First-principles data

According to PBE+D3(BJ), a freestanding sheet of 3R-NbSe₂ (2-layer stack) (remark: doubtful: the k-mesh, or the interpolation on it, may be too coarse) has a DOS within ~0.2 eV of EF of 0.869 states/eV per atom.
According to GGA-PBE, a (0001)-oriented Pt₂Ga₃ surface in P3̄m1, #164 (slab thickness = 15.6 Å) has a DOS within ~0.2 eV of EF of 0.209 states/eV per atom.